Simulation summary

reaction NiCl2* + Si* → NiCl* + SiCl* on Ni/Si-terminated NiSi(111) precovered with 2.6 Si per nm², surface cell area 1.16 nm² | optB88-vdW//rev-vdW-DF2 (remark: the same calculation in rev-vdW-DF2 missed its lab check on clean surfaces' barriers; it may split as it lands) | activation energy relative to the separately adsorbed reactants: 0.42 eV
reaction Rh(C2H4)2(acac)* + H* → Rh(C2H4)2* + Hacac* on Rh(100), Hacac: acetylacetone (enol), acac: acetylacetonate | rev-vdW-DF2 (remark: this method missed its lab check; the saddle is only one stage's, and another may be higher; DFT didn't follow the whole path) | activation energy relative to the separately adsorbed reactants: 1.21 eV
reaction Zr(CH3)CpCl2* + H* → ZrCpCl2* + CH4* on Al-terminated D023-ZrAl3(110) | optB88-vdW//rev-vdW-DF2 (remark: the same calculation in rev-vdW-DF2 missed its lab check) | activation energy relative to the separately adsorbed reactants: 0.83 eV
reaction Mo(C6H6)2* + O* → Mo(cyclo[CCHCHCHCHCH])(C6H6)* + OH* on Mo(321) precovered with 10.8 O per nm², surface cell area 1.67 nm² | optB88-vdW//rev-vdW-DF2 (remark: the same calculation in rev-vdW-DF2 missed its lab check on clean surfaces' barriers; includes a transfer of charge that depends on the cell, and is probably overstated; an adsorbed state may be short-lived; it may split as it lands; the barrier may be too high, as the path starts above the reactants' lowest state) | activation energy relative to the separately adsorbed reactants: 2.60 eV
reaction between adsorbed Al(CH3CH(CH2)CH3)3F and adsorbed RuF4 that produces adsorbed Al(CH3CH(CH2)CH3)2F and adsorbed Ru(CH3CH(CH2)CH3)F4 on RuAl(110) terminated by aluminum and ruthenium | r2SCAN+rVV10//rev-vdW-DF2 (remark: the same calculation in rev-vdW-DF2 missed its lab check; the energy of spin polarization is rev-vdW-DF2's; the barrier may be too low, as DFT didn't follow the whole path; the slab's lower magnetic state isn't used) | activation energy relative to the separately adsorbed reactants: 0.81 eV
reaction Ta((CH3)3CN)(N(CH3)2)2(NH)* + H* → Ta((CH3)3CN)(N(CH3)2)(NH)* + HN(CH3)2* on N-terminated ε-TaN(10-11) | RPBE//rev-vdW-DF2 | activation energy relative to the separately adsorbed reactants: 2.47 eV
HfI$_4$* + SiCl$_3$* → HfI$_3$* + SiCl$_3$I* on Si-terminated HfSi(210), indexed in the b < c < a setting | optB88-vdW//rev-vdW-DF2 (remark: the same calculation in rev-vdW-DF2 missed its lab check; close to its periodic image, so may depend on the cell's size; the barrier may be too low, as DFT didn't follow the whole path; a much lower path may exist) | activation energy relative to the separately adsorbed reactants: 1.63 eV
reaction ScI* + H* → Sc* + HI* on Sc/Si-terminated ScSi(010) (axes c < a < b) | RPBE//rev-vdW-DF2 (remark: a lower minimum lies just before the saddle; the saddle is mainly another motion than the bond's breaking) | activation energy relative to the separately adsorbed reactants: 2.95 eV
reaction NH3* + F* → NH2* + HF* on Ru(0001) precovered with 13.8 O per nm², surface cell area 1.02 nm² | r2SCAN+rVV10//rev-vdW-DF2 (remark: the same calculation in rev-vdW-DF2 missed its lab check on clean surfaces' barriers; the layer rearranges into a higher form than its reference, and a lower one may exist) | activation energy relative to the separately adsorbed reactants: 0.62 eV | reverse activation barrier from the separately adsorbed products: 0.77 eV | E$_{TS}$(covered) − E$_{TS}$(clean), both relative to the gas phase: 1.70 eV
reaction Ir(EtCp)(chd)* + H* → Ir(chd)* + EtCpH* on Ir(211) precovered with 5.5 H per nm², 1.82 nm² cell, EtCpH: 1-ethylcyclopentadiene, chd: 1,3-cyclohexadiene | RPBE//rev-vdW-DF2 (remark: an adsorbate's ring lies on the surface, and has nearly left its metal) | activation energy relative to the separately adsorbed reactants: 1.02 eV
reaction Cu(P(CH3)3)(Cp)* + H* → Cu(P(CH3)3)* + CpH* on Cu(111) | rev-vdW-DF2 (remark: this method missed its lab check; only an estimate, as no saddle converged) | activation energy relative to the separately adsorbed reactants: 0.69 eV
reaction Hf(MeCp)2* + H* → Hf(MeCp)* + MeCpH* on Hf/N-terminated HfN(100), MeCpH: 1-methylcyclopentadiene | rev-vdW-DF2 (remark: this method missed its lab check; only an estimate, as no saddle converged) | activation energy relative to the separately adsorbed reactants: 1.62 eV
step in which adsorbed CH$_3$CH(CH$_3$)NCHCHNC(CH$_3$)CH$_3$ and adsorbed O react to give adsorbed CH$_3$CH(CH$_3$)NCHCNC(CH$_3$)CH$_3$ and adsorbed OH on Ni(111) | r2SCAN+rVV10//rev-vdW-DF2 (remark: the same calculation in rev-vdW-DF2 missed its lab check) | activation energy relative to the separately adsorbed reactants: 0.88 eV
reaction RuCl2(CO)3* + H* → RuCl(CO)3* + HCl* on Ru/Si-terminated CsCl-type RuSi(110) precovered with 10.3 H per nm², surface cell area 0.97 nm² | optB88-vdW//rev-vdW-DF2 (remark: the same calculation in rev-vdW-DF2 missed its lab check on clean surfaces' barriers; an adsorbed state may be short-lived) | activation energy relative to the separately adsorbed reactants: 1.22 eV